Calculated properties

Q: What does PBEsol give for PuPt<sub>2</sub>Si<sub>2</sub> in P4/nmm, no. 129 (+0.5% biaxial strain in the (001) plane) (remark: not the ground state)?
A: The a is 4.200 Å, the lattice parameter c is 9.725 Å, the calculated density is 13.37 g/cc, the mean NN distance is 2.560 Å, the shortest Pu–X distance (X in the first shell) is 3.166 Å and the maximum first-shell bond length around plutonium is 3.259 Å.

Task: estimate the r2SCAN result for In<sub>3</sub>Ga<sub>4</sub>P<sub>6</sub>As in Cm, no. 8 (-0.75% biaxial strain in the (100) plane).
Answer: a 17.60 Å, unit-cell parameter b 3.975 Å, lattice parameter c 9.759 Å, calculated density 4.638 g/cc, mean NN distance 2.399 Å and shortest P–X distance (X in the first shell) 2.339 Å

Task: estimate the r2SCAN result for InGa<sub>2</sub>AlP<sub>2</sub>N<sub>2</sub> in P2, no. 3.
Answer: a 5.092 Å, unit-cell parameter b 5.043 Å, lattice parameter c 5.105 Å, calculated density 4.703 g/cc, mean NN distance 2.104 Å and cell angle beta (conventional cell) 91.36 deg

Q: What does PBEsol give for TiFe<sub>4</sub>Zn in F-43m, no. 216 (remark: doubtful)?
A: The a is 6.586 Å, the calculated density is 7.826 g/cc, the mean NN distance is 2.452 Å, the shortest Fe–X distance (X in the first shell) is 2.313 Å and the maximum first-shell bond length around iron is 2.344 Å.

Task: estimate the r2SCAN result for TiAu<sub>4</sub> in Pnma, no. 62 (-0.75% biaxial strain in the (001) plane).
Answer: a 4.943 Å, unit-cell parameter b 4.780 Å, lattice parameter c 14.27 Å, calculated density 16.46 g/cc, mean NN distance 2.789 Å and shortest Au–X distance (X in the first shell) 2.752 Å

Q: What does HSE06+D3 give for SbAs<sub>3</sub>Se<sub>6</sub> in P2<sub>1</sub>/m, no. 11 (-0.8% uniaxial strain along [100])?
A: The a is 11.49 Å, the unit-cell parameter b is 3.789 Å, the lattice parameter c is 12.15 Å, the calculated density is 5.382 g/cc, the mean NN distance is 2.499 Å and the shortest Sb–X distance (X in the first shell) is 2.652 Å.

Q: What does r2SCAN give for Zr<sub>3</sub>NiLiCuAl<sub>3</sub> in P-62c, no. 190 (at 6 GPa)?
A: The a is 6.443 Å, the lattice parameter c is 7.905 Å, the calculated density is 5.653 g/cc, the mean NN distance is 2.537 Å, the shortest Cu–X distance (X in the first shell) is 2.488 Å and the maximum first-shell bond length around copper is 2.780 Å.

Task: estimate the r2SCAN result for TaVSi6C8 in Pm (-3% uniaxial strain along [100]).
Answer: a 5.227 Å, unit-cell parameter b 3.139 Å, lattice parameter c 10.68 Å, calculated density 4.785 g/cc, mean NN distance 1.881 Å and shortest Ta–X distance (X in the first shell) 2.038 Å